Simulation summary

Within PET-OMat-S (machine-learned potential), SrVAs₂ [#14] is found to have a volume of 27 Å³/atom.

Within MACE-MPA-0 (machine-learned potential), Hg₂BiBr [#156] is found to have a volume of 34 Å³/atom.

Within PBE, NbAl₅ [#182] (uniaxial strain ε = -1.6% along [0001]) is found to have a lowest optical phonon at the zone centre (negative if imaginary) of 129.8 cm⁻¹.

Within PBE, Sr2PtSO6 [C2/m] is found to have a volume of 15 Å³/atom.